V_O defect in a stack of a-SiO2 sandwiched between TiN(001) electrodes, with added O at an areal density of 1.7 nm⁻², in amorphous SiO2, 3.8 Å from the outermost electrode layer at interface 2, site with 2 Si nearest neighbours, areal density 8.6×10¹³ cm⁻² by LAK (remark: one site in one model; not checked against measurements) -> formation energy at the electrode's Fermi level (against O2 molecules) 4.94 eV, scavenging energy to move this site's O into the electrode (negative if favourable) (on an inner site of the electrode's N, which is pushed towards the interface or into it) 2.75 eV, scavenging energy to move this site's O into the electrode (negative if favourable) (in a vacancy of N that the electrode already has) 0.42 eV, energy to move this site's O to the nearer interface (negative if favourable) 0.62 eV